First-principles data

formula  symmetry  case  theory  remark  result
W2Mo2S7Te  P3m1  +0.75% biaxial strain in the (0001) plane  PBE+D3(BJ)  doubtful: the gap is so narrow that the bands may be inverted  hole effective mass mh* harmonically averaged over directions 0.897 m0
LiBiTi2O6  R3, no. 146  under biaxial strain of +3% in the (0001) plane  GLLB-SC  -  hole effective mass mh* harmonically averaged over directions 2.120 m0
2H-CuInO2  P63/mmc  -  DFT-PBE  doubtful: the gap is so narrow that the bands may be inverted  hole effective mass mh* harmonically averaged over directions 2.829 m0
ordered Zr0.75Hf0.25O2  P4/mmm, no. 123  under an applied pressure of 6 GPa  DFT-r2SCAN  -  hole effective mass mh* harmonically averaged over directions 0.716 m0
GeSi11  C2, no. 5  -  DFT-PBEsol  -  hole effective mass mh* harmonically averaged over directions 0.198 m0
InGa3Al2P6  P3m1  -  DFT-PBEsol  -  hole effective mass mh* harmonically averaged over directions 0.338 m0; isotropic shear modulus μ (Hill approximation) 44.91 GPa; isotropic Young's modulus in the Voigt–Reuss–Hill (VRH) scheme 113.8 GPa; elastic stiffness constant C11 145.8 GPa; elastic stiffness constant C12 54.00 GPa
TaNbO5  Pm, no. 6  -  DFT-PBE  doubtful  hole effective mass mh* harmonically averaged over directions 2.266 m0
titanium orthosilicate (TiSiO4)  Cmmm, no. 65  -  DFT-PBEsol  -  hole effective mass mh* harmonically averaged over directions 1.778 m0; isotropic shear modulus μ (Hill approximation) 149.6 GPa; isotropic Young's modulus in the Voigt–Reuss–Hill (VRH) scheme 375.8 GPa; polycrystalline Poisson's ratio ν (Hill average) 0.256; longitudinal wave speed cL in a polycrystal 10.36 km/s